First-principles data

| formula | symmetry | method | result |
|---|---|---|---|
| Pd2Pt4Cu3 | P3m1 | DFT-r2SCAN | ε2^inter(3 eV) 11; ε2^inter(5 eV) 4.9 |
| ordered LaSb0.5P0.5 | R-3m | r²SCAN+rVV10 | average La Bader charge 1.65 e; average Sb Bader charge -1.55 e; average P Bader charge -1.75 e |
| ScHf3Mo8 | R3m | DFT-r2SCAN | G-modulus 69.1 GPa; elastic modulus (E) 186 GPa; ν 0.34; volumetric mass density 10.4 g/cm^3; bulk modulus B 197 GPa; Ranganathan–Ostoja-Starzewski anisotropy index 0.06 |
| Y2AgSe | Cmcm | DFT-r2SCAN | n(Y 4d) per atom summed over filled states 2.1; occupied Y 4d band centre relative to EF -2.55 eV; n(Ag 4d) per atom summed over filled states 9.7; occupied Ag 4d band centre relative to EF -5.38 eV; n(Se 4p) per atom summed over filled states 4.6; occupied Se 4p band centre relative to EF -4.90 eV |